First-principles data

DD-r2SCAN predicts that a substitutional S impurity at the N site paired with a substitutional Zn impurity at the Al site in wurtzite aluminium nitride [P63mc, hexagonal] (energetically preferred configuration in each charge state) (remark: not checked against measurements) has a relaxation volume in charge state 0 of 14.8 Å³, a formation energy sensitivity to equibiaxial tensile strain in the (001) plane for the defect with charge 0, ∂E_form/∂ε of -292 meV/%, a lowest slope of formation energy vs. tensile strain among defect orientations, uniaxial stress along [100], charge 0 of -113 meV/% and a strain derivative of the defect formation energy for uniaxial stress along [100] (tensile strain positive), charge state 0, maximum over defect orientations of -100 meV/%.